Calculated properties

PBEsol ΔSCF on r2SCAN+rVV10 geometries run on bare W(110), surface W atom (bonded to 10 W, and to 2 C of the adsorbate; level with the adsorbate-free surface's top heavy atom) beside the adsorbed product of the step W(CO)6 → W(CO)5* + CO*, coverage 0.88 per nm² (remark: its lab check passed, but had no case like this; the product may have lower forms) finished: EB(W 4f7/2) (EF = 0, calibrated to one experimental line) = 31.06 eV, W 4f7/2 binding energy shift relative to the substrate peak = -0.33 eV